Computed values

monoclinic AcRb<sub>2</sub>S<sub>4</sub>Y (space group P2/m, no. 10) by TPSSh -> calculated E<sub>g</sub>^dir 3.283 eV
trigonal Al<sub>2</sub>AsGa<sub>2</sub>Sb<sub>3</sub> (space group P3m1, no. 156) by PBEsol -> V/N 27.4 Å^3/atom